First-principles data

Calculations on substitutional Zr replacing Hf at the monoclinic HfO₂ (101) twin boundary (substituting on the most compressed Hf site, charge 0, one solute atom per 0.82 nm²) with DFT-r2SCAN (remark: not checked against measurements) yield an energy of the segregated solute minus that of the solute on a substitutional site in bulk HfO₂ of 0.00 eV.